harmonic transition-state theory on optB88-vdW//rev-vdW-DF2 predicts that the reaction Ru(dmbd)(CO)3* → Ru(CH3C(CH)C(CH2)CH3)(CO)3* + H* on Ru(0001) precovered with 7.5 NH per nm² (1.59 nm² cell, dmbd: 2,3-dimethylbutadiene) (remark: the same calculation in rev-vdW-DF2 missed its lab check on clean surfaces' barriers; may be too fast, as any rise to the separated fragments isn't counted) has a log10 of the forward rate constant in s⁻¹ at 200 °C of 4.6, a log10 of the forward rate constant in s⁻¹ at 300 °C of 6.2, a log10 of the forward rate constant in s⁻¹ at 400 °C of 7.4 and a log10 γ (reaction probability per gas-phase collision with the surface, no blocking by the layer, 300 °C) of 0.0.
harmonic transition-state theory on r2SCAN+rVV10//rev-vdW-DF2 predicts that the dissociation of adsorbed SiH₂Cl₂ into adsorbed SiHCl₂ and H on Mo(111) (remark: the same calculation in rev-vdW-DF2 missed its lab check on barriers; it probably has a faster way to split) has a log10 of the forward rate constant in s⁻¹ at 200 °C of 12.5, a log10 of the forward rate constant in s⁻¹ at 300 °C of 12.7, a log10 of the forward rate constant in s⁻¹ at 400 °C of 12.7, a log10(k_rev/s⁻¹) at 300 °C, per site at unit coverages of 3.9 and a common logarithm of the reaction probability per molecule striking the surface from the gas at 300 °C of 0.0.